MAX-phase Mo₂GaC, molybdenum-site manganese (MnMo), 1 in 16
functional: HSE12s
density of states within about 0.4 eV of the Fermi level: 0.421 states/eV per atom
spin polarisation near the Fermi level: -5.46 %
net spin moment of the cell: 3.427 μB
largest spin moment on one atom: 3.824 μB

ScCoIn₅ (space group P4/mmm)
functional: GGA-PBEsol
density of states within about 0.4 eV of the Fermi level: 0.420 states/eV per atom